Calculated properties

crystal & symmetry & system & theory & mean B–Si distance over 4 neighbors of the defect B atom in a 64-site cell with one k-point [Å] \\
\hline
diamond cubic silicon & Fd$\bar{3}$m, cubic & $\mathrm{B_{Si}}$-$\mathrm{Co_{i}}$, charge 0, C3v symmetry & HSE06 at r2SCAN's lattice & 2.144 \\